First-principles data

- zinc beryllium oxide Zn3BeO4 (#121), F atom occupying an O lattice site: a hydrogen-like model (on r²SCAN's band mass) (remark: a hydrogen-like estimate) deepest defect transition level measured from the nearer of the VBM and CBM (HSE06) 0.05 eV, dopant donor ionisation energy from the conduction-band edge calculated with HSE06 0.05 eV
- MgZnSi2P4 (#82), Al atom occupying a Mg lattice site: a hydrogen-like model (on r²SCAN's band mass) (remark: a hydrogen-like estimate) deepest defect transition level measured from the nearer of the VBM and CBM (HSE06) 0.04 eV, Al donor level below the conduction band minimum (HSE06) 0.04 eV